First-principles data

DFT (PBEsol) predicts that O on Ge's site in diamond-cubic Ge in Fd-3m (at the measured lattice, charge -2, Cs symmetry) has an average distance between the defect O and its 2 neighbouring Ge atoms in a supercell of 64 lattice sites sampled at a single k-point of 1.858 Å.